First-principles data

With rev-vdW-DF2 with HSE06 band edges, we obtain for a W interstitial in cubic CaF₂ (with the pure elements as reservoirs) (remark: a lower state may be missing; an unsure finite-size correction; not checked against measurements) a formation energy for EF in the middle of the band gap of 6.50 eV and a thermodynamically stable charge state at EF = E_VBM + Eg/2 of 2 e.
Calculations on the reaction O-[C4H12NSi]* + MoCp2H2 → O-MoH(C5H5)2* + [C4H12NSi]H (MoCp2H2 = bis(cyclopentadienyl)dihydridomolybdenum) at a full inhibitor layer of bis(dimethylamino)dimethylsilane (bound by SiMe2(NMe2)2 + H* → SiC4H12N* + C2H7N; 1.8 per nm²) on a-Al₂O₃ with an OH site density of 7.2 sites/nm² (1.11 nm² cell) with HSE06-D3(BJ)//r2SCAN+rVV10 (remark: not checked against measurements; one patch of a glass that a learned potential made; the separated products may be too high; the slab has a lower form) yield an E(separated products) − E(separated reactants) of 2.14 eV.